{"compound": "W(100) + 2.5 F/nm² (adsorbed on the bare surface)", "system": "0.80 nm² cell", "method": "RPBE//r2SCAN+rVV10", "remark": "r2SCAN+rVV10 missed its lab check on level shifts; r2SCAN+rVV10's magnetism here may be an artefact", "work function [eV]": 4.60, "change in work function from the unmodified surface [eV]": 0.43}
{"compound": "TaN", "space_group": "Fm-3m", "system": "free-standing 1.1 nm thick (100) film, 5 atomic layers", "method": "r2SCAN", "remark": "this method missed its lab check on elements' work functions", "work function [eV]": 2.84}
{"compound": "Ni", "space_group": "Fm3̄m", "system": "freestanding 2.94-nm-thick (100)-oriented thin film, 17 atomic layers", "method": "PBEsol", "remark": "this method missed its lab check on elements' work functions", "work function [eV]": 5.05}
{"compound": "intermetallic Al₂Sc", "space_group": "Fd3̄m", "system": "freestanding 0.69-nm-thick (100)-oriented thin film, 7 atomic layers, both faces Al-terminated", "method": "RPBE on rescaled r2SCAN geometries", "remark": "this method missed its lab check on elements' work functions; the relaxation wasn't fully converged", "work function [eV]": 4.16}
{"compound": "initially bare Ag(111), after adsorbing 10.4 Br per nm²", "system": "0.86 nm² cell", "method": "r2SCAN+rVV10", "remark": "a rebuilt layer, which a real surface needn't reach; this method missed its lab check on level shifts", "work function [eV]": 6.21, "change in work function from the unmodified surface [eV]": 1.71}
{"compound": "intermetallic PtAl₂", "space_group": "Fm3̄m", "system": "freestanding 1.25-nm-thick (110)-oriented thin film, 6 atomic layers", "method": "PBEsol on rescaled r2SCAN geometries", "remark": "this method missed its lab check on elements' work functions", "work function [eV]": 4.61}
{"compound": "Co(0001) + 1.6 H/nm² (adsorbed on the bare surface)", "system": "0.63 nm² cell", "method": "RPBE//r2SCAN+rVV10", "remark": "its electronic state is in doubt; r2SCAN+rVV10 missed its lab check on level shifts", "work function [eV]": 4.82, "change in work function from the unmodified surface [eV]": -0.01}
{"compound": "Rh(100) + 3.5 S/nm² (adsorbed on the bare surface)", "system": "1.15 nm² cell", "method": "r2SCAN+rVV10", "remark": "its electronic state is in doubt; this method missed its lab check on level shifts", "work function [eV]": 5.34, "change in work function from the unmodified surface [eV]": 0.14}
{"compound": "intermetallic CuAl₂", "space_group": "I4/mcm", "system": "freestanding 1.12-nm-thick (101)-oriented thin film, 18 atomic layers, both faces Al-terminated and cut 0.34 Å above the next Cu layer, with 4.3 Cl atoms/nm² adsorbed in an ordered layer on the top face", "method": "r2SCAN", "remark": "this method missed its lab check on elements' work functions", "work function (mean of the top and bottom faces) [eV]": 4.76}
{"compound": "surface formed by adsorbing 10.6 O per nm² on clean NiSi(010) (Miller indices in the Pnma cell whose shortest axis is b)", "system": "1.13 nm² cell", "method": "r2SCAN+rVV10", "remark": "a rebuilt layer, which a real surface needn't reach; the starting surface has a lower form", "work function [eV]": 5.95, "change in work function from the unmodified surface [eV]": 1.17}
{"compound": "Ti", "space_group": "P6₃/mmc", "system": "freestanding 2.32-nm-thick (0001)-oriented thin film, 10 atomic layers", "method": "r2SCAN", "remark": "this method missed its lab check on elements' work functions; magnetic here, unlike the bulk, perhaps spuriously", "work function [eV]": 3.99}
{"compound": "Au(100) + 11.9 Cl/nm² (adsorbed on the bare surface)", "system": "1.34 nm² cell", "method": "r2SCAN+rVV10", "remark": "a rebuilt layer, which a real surface needn't reach; this method missed its lab check on level shifts", "work function [eV]": 6.85, "change in work function from the unmodified surface [eV]": 1.73}